At the r²SCAN+D3(BJ)-ATM level, a (100) slab of AlGaPd (I4mm, no. 107) (d_slab = 8.3 Å) shows a work function of 4.70 eV.
At the DSH level, the neutral V_Te defect (site 2 of 5) in STe5Zn6 (Pm, no. 6) (24 atoms/cell) shows a calculated widest gap near the Fermi level of 1.811 eV and a calculated gap between filled and empty levels of 1.811 eV.
According to r²SCAN+rVV10, the (010) surface of InAlTe3 (P21/c) (16.2 Å film) has an electron affinity of 4.70 eV.
According to MACE-MPA-0 (machine-learned potential), ordered ZrSe0.75S0.25 (I4mm, no. 107) has a volume of 20.7 Å³ per atom.
At the DFT-r2SCAN level, FePb2 (I4/mcm, no. 140) shows a density of 11.35 g/cm³, a mean distance to the nearest neighbour of 2.906 Å, a lattice constant a of 7.071 Å, a lattice constant c of 5.505 Å and a mean distance from Pb to its 15 nearest neighbours of 3.403 Å.
At the MACE-MPA-0 (machine-learned potential) level, V8Au (I4/mmm) shows a shear modulus (Hill average) of 49.54 GPa, a Young's modulus (Hill average) of 135.3 GPa, an elastic constant C11 of 244.6 GPa, an elastic constant C12 of 129.4 GPa, an elastic constant C13 of 129.0 GPa and an elastic constant C33 of 251.6 GPa.
According to DFT-r2SCAN, CsPS3 (Immm, no. 71) has a calculated band gap of 2.24 eV.
At the DFT-PBEsol level, a neutral Ir-on-Ni antisite in YScIrNi (F-43m) (32-atom cell, from the pure elements) shows a defect formation energy of -0.71 eV.
According to DFT-HSE06, a (110) film of Ta5W4Ru (about 9 Å thick, with Cu for the outermost Ru) has a work function of 4.85 eV.
At the DFT-r2SCAN level, Mn substituting for W (12-fold site) in W (Pm-3n) (1 in 32) shows a density of states within about 0.4 eV of the Fermi level of 0.412 states/eV per atom, a spin polarisation near the Fermi level of 7.22 %, a net spin moment of the cell of 1.75 μB and a largest spin moment on one atom of 2.510 μB.
According to DFT-HSE06, the Ir_Ti defect in karrooite (magnesium dititanate) (Cmcm, no. 63) (substitution level 1/12) has a calculated widest gap near the Fermi level of 2.087 eV, a calculated gap between filled and empty levels of 2.087 eV, a net spin moment of the cell of 1 μB and a largest spin moment on one atom of 0.547 μB. In experiments on undoped MgTi2O5 (Cmcm), the band gap is 3.6 eV (298 K).
At the OFR2 level, AuPt3Sb8 (R-3, no. 148) shows a calculated band gap of 0.00 eV.
According to DFT-HSE06, CdSiSbAs (I212121) has a mean distance from Sb to its 4 nearest neighbours of 2.670 Å.
At the DFT-r2SCAN level, La2AgCu (Pmn21) shows a density of states within about 0.2 eV of the Fermi level of 0.672 states/eV per atom.
According to DFT-HSE06, a (11-20) slab of Al2BaPt (R3m, no. 160) (d_slab = 8.7 Å) has a calculated band gap of 0.00 eV.
According to DFT-r2SCAN, the neutral P_As defect in Al6AsNP4 (Pm, no. 6) (relative to the pure elements, supercell of 48 atoms) has a defect formation energy of -0.42 eV.